Formula & Symmetry & Case & Functional & Result \\
\hline
Al4 In1 Rh5 & No. 123 & - & PET-OMAD-S (machine-learned potential) & shear modulus (Hill average) 87.37 GPa; Young's modulus (Hill average) 225.8 GPa; elastic constant C11 305.4 GPa; elastic constant C12 108.1 GPa; elastic constant C13 139.3 GPa; elastic constant C33 245.4 GPa \\
Co2V2O7 & C2/c & - & PET-OMat-S (machine-learned potential) & shear modulus (Hill average) 31.84 GPa; Young's modulus (Hill average) 84.27 GPa; Poisson's ratio (Hill average) 0.323; longitudinal speed of sound in a polycrystal 5.809 km/s; transverse speed of sound in a polycrystal 2.969 km/s; elastic Debye temperature 412.2 K \\
As3 Ca1 W1 & No. 12 & - & PET-OMAD-S (machine-learned potential) & shear modulus (Hill average) 17.38 GPa; Young's modulus (Hill average) 44.61 GPa; Poisson's ratio (Hill average) 0.284; longitudinal speed of sound in a polycrystal 3.072 km/s; transverse speed of sound in a polycrystal 1.688 km/s; elastic Debye temperature 193.1 K \\
MoWAl10 & P312 & - & PET-OMat-S (machine-learned potential) & shear modulus (Hill average) 100.8 GPa; Young's modulus (Hill average) 244.8 GPa; elastic constant C11 258.3 GPa; elastic constant C12 73.85 GPa; elastic constant C13 81.70 GPa; elastic constant C33 296.6 GPa \\
In1 P1 S1 & No. 12 & - & rev-vdW-DF2 & shear modulus (Hill average) 12.00 GPa; Young's modulus (Hill average) 30.22 GPa; Poisson's ratio (Hill average) 0.259; longitudinal speed of sound in a polycrystal 3.055 km/s; transverse speed of sound in a polycrystal 1.742 km/s \\
MgCdHg2Se4 & Pmm2 & - & GGA-PBEsol & shear modulus (Hill average) 14.52 GPa; Young's modulus (Hill average) 39.73 GPa; Poisson's ratio (Hill average) 0.368; longitudinal speed of sound in a polycrystal 3.322 km/s; transverse speed of sound in a polycrystal 1.516 km/s; elastic Debye temperature 167.4 K \\
Fe6 Ni7 Pt1 & No. 123 & - & PET-OMat-S (machine-learned potential) & shear modulus (Hill average) 83.19 GPa; Young's modulus (Hill average) 216.9 GPa; elastic constant C11 335.4 GPa; elastic constant C12 58.51 GPa; elastic constant C13 151.2 GPa; elastic constant C33 267.6 GPa \\
As2 Be1 Si1 & No. 38 & - & PET-OMat-S (machine-learned potential) & shear modulus (Hill average) 48.60 GPa; Young's modulus (Hill average) 119.1 GPa; Poisson's ratio (Hill average) 0.225; longitudinal speed of sound in a polycrystal 5.857 km/s; transverse speed of sound in a polycrystal 3.489 km/s; elastic Debye temperature 427.7 K \\
NiAg5In4 & C2/m & - & PET-OMat-S (machine-learned potential) & shear modulus (Hill average) 14.34 GPa; Young's modulus (Hill average) 40.04 GPa; Poisson's ratio (Hill average) 0.396; longitudinal speed of sound in a polycrystal 3.176 km/s; transverse speed of sound in a polycrystal 1.319 km/s; elastic Debye temperature 160.3 K \\
Al3 Rh2 Ru1 & No. 164 & - & SevenNet-l3i5 (machine-learned potential) & shear modulus (Hill average) 69.45 GPa; Young's modulus (Hill average) 186.5 GPa; elastic constant C11 297.2 GPa; elastic constant C12 156.7 GPa; elastic constant C13 144.2 GPa; elastic constant C33 290.2 GPa \\
Ni9 Sb2 Zn1 & No. 139 & ordered I4/mmm structure with 67% unlike-atom pairs & PET-OMat-S (machine-learned potential) & shear modulus (Hill average) 72.70 GPa; Young's modulus (Hill average) 190.9 GPa; highest zone-centre vibration of the computed cell 277.8 cm⁻¹; energy relative to the P4/mmm order -0.460 meV/atom; Poisson's ratio (Hill average) 0.313; longitudinal speed of sound in a polycrystal 5.343 km/s \\
C4 Mo1 V5 & No. 83 & - & GFN1-xTB (tight binding) & shear modulus (Hill average) 57.31 GPa; Young's modulus (Hill average) 154.3 GPa; elastic constant C11 228.5 GPa; elastic constant C12 143.0 GPa; elastic constant C13 119.6 GPa; elastic constant C33 288.9 GPa \\
PtPd2Al & P4/mmm & - & PET-OMat-S (machine-learned potential) & shear modulus (Hill average) 54.92 GPa; Young's modulus (Hill average) 149.8 GPa; elastic constant C11 215.1 GPa; elastic constant C12 172.2 GPa; elastic constant C13 157.6 GPa; elastic constant C33 239.4 GPa \\
TiP & Fm-3m & on the lattice of ScP & MACE-MPA-0 (machine-learned potential) & shear modulus (Hill average) 49.01 GPa; Young's modulus (Hill average) 107.8 GPa; elastic constant C11 114.5 GPa; elastic constant C12 10.11 GPa; elastic constant C44 46.98 GPa; Poisson's ratio (Hill average) 0.100 \\
C5H3At2N & Fmm2 & - & rVV10 & shear modulus (Hill average) 5.51 GPa; Young's modulus (Hill average) 14.71 GPa; Poisson's ratio (Hill average) 0.336 \\
Ge1 N4 Sc2 Zn1 & No. 121 & - & MACE-MPA-0+D3(BJ) (machine-learned potential) & shear modulus (Hill average) 40.01 GPa; Young's modulus (Hill average) 108.0 GPa; elastic constant C11 208.8 GPa; elastic constant C12 140.1 GPa; elastic constant C13 109.8 GPa; elastic constant C33 102.2 GPa \\